Simulation summary

monoclinic Al<sub>2</sub>B<sub>4</sub>N<sub>5</sub>P (space group Cm)
functional: r2SCAN+rVV10
shortest Al–X distance (X in the first shell): 1.743 angstrom
maximum distance from Al to its first-shell neighbors: 1.849 angstrom

monoclinic AgCu<sub>2</sub>Al<sub>3</sub>O<sub>6</sub> (space group C2/m)
functional: PBEsol
shortest Al–X distance (X in the first shell): 1.865 angstrom
maximum distance from Al to its first-shell neighbors: 1.949 angstrom

GaAlAs2 (space group Cm)
functional: PBEsol
shortest Al–X distance (X in the first shell): 2.459 angstrom
maximum distance from Al to its first-shell neighbors: 2.461 angstrom

monoclinic ordered AlP<sub>0.5</sub>As<sub>0.5</sub> (space group Cm)
functional: PBEsol
shortest Al–X distance (X in the first shell): 2.368 angstrom
maximum distance from Al to its first-shell neighbors: 2.457 angstrom

monoclinic Al<sub>13</sub>Os<sub>4</sub> (space group C2/m)
functional: PBEsol
shortest Al–X distance (X in the first shell): 2.466 angstrom
maximum distance from Al to its first-shell neighbors: 3.311 angstrom

monoclinic ordered Ga<sub>0.875</sub>Al<sub>0.125</sub>P<sub>0.375</sub>As<sub>0.625</sub> (space group Pm)
functional: PBEsol
shortest Al–X distance (X in the first shell): 2.365 angstrom
maximum distance from Al to its first-shell neighbors: 2.441 angstrom

RuCoCu4Al6 (space group P2/m)
functional: PBEsol
shortest Al–X distance (X in the first shell): 2.370 angstrom
maximum distance from Al to its first-shell neighbors: 3.167 angstrom

InGa3Al2As6 (space group C2)
functional: PBE
shortest Al–X distance (X in the first shell): 2.484 angstrom
maximum distance from Al to its first-shell neighbors: 2.504 angstrom

monoclinic ordered Y<sub>3</sub>In<sub>0.5</sub>Al<sub>0.5</sub>N<sub>4</sub> (space group C2/m)
functional: PBEsol
shortest Al–X distance (X in the first shell): 2.188 angstrom
maximum distance from Al to its first-shell neighbors: 2.261 angstrom

In3AlN4 (space group C2/m)
functional: PBEsol
shortest Al–X distance (X in the first shell): 2.061 angstrom
maximum distance from Al to its first-shell neighbors: 2.276 angstrom

La4Al3FeO12 (space group Im-3m), +1.2% biaxial strain in the (001) plane
functional: PBE
remark: doubtful
shortest Al–X distance (X in the first shell): 1.878 angstrom
maximum distance from Al to its first-shell neighbors: 1.934 angstrom
out-of-plane strain ε<sub>⊥</sub> for the (001) orientation: -1.026 %